r2SCAN meta-GGA predicts that Ti8TaNb6 in R-3 has an E_f of 0.08 eV/atom.

r2SCAN+U+rVV10 gives Tl2Mn3Br8 in C2/m an E_f of -1.13 eV/atom.

r2SCAN meta-GGA gives ErPaMoO6 in P42nm an E_f of -3.22 eV/atom.

r2SCAN meta-GGA gives NiRh4ZnIn2 in P4/mmm an E_f of -0.35 eV/atom.

r2SCAN meta-GGA predicts that Mn2PuSe4 in Cmcm has an E_f of -1.22 eV/atom.

When PbBi6Te10 (R-3m) is measured, the formation enthalpy is -333 kJ/mol (298 K). r2SCAN+rVV10 gives PbBi6Te10 in R-3m an E_f of -0.30 eV/atom.

r2SCAN meta-GGA gives Sr2RuPdN in P4/mmm an E_f of -0.46 eV/atom.

r2SCAN meta-GGA gives La2ScGaO6 in P21/c an E_f of -3.40 eV/atom.

r2SCAN meta-GGA predicts that Y2Rh3Cu in R-3m has an E_f of -0.66 eV/atom.

r2SCAN meta-GGA gives BaRh2Cu in R-3m an E_f of -0.13 eV/atom.

r2SCAN meta-GGA predicts that GdYbRh2B2N2 in P4mm has an E_f of -1.22 eV/atom.

r2SCAN meta-GGA gives Co3Ni4Ir in C2/m an E_f of 0.03 eV/atom.

r2SCAN meta-GGA gives lead-tin yellow type I (Pb2SnO4) in P42/mbc an E_f of -1.54 eV/atom.

r2SCAN meta-GGA gives Sc4GeC2As in P-6m2 an E_f of -0.86 eV/atom.

r2SCAN+rVV10 predicts that Rb3YSb2Se6 in C2/m has an E_f of -1.20 eV/atom.

r2SCAN meta-GGA gives MgPd2Ga8 in C2/m an E_f of -0.18 eV/atom.